Simulation summary

* Mg3Zn3S5Se (space group Cm): PET-OMat-S (machine-learned potential) formation energy -1.09 eV per atom
* CrZr2TaC4 (space group Cmmm): GGA-PBEsol density of states N(E) averaged over approximately E_F ± 0.4 eV 0.329 states/eV per atom, spin polarization around the Fermi energy 17.22 %, largest atomic spin magnetic moment 1.842 μ_B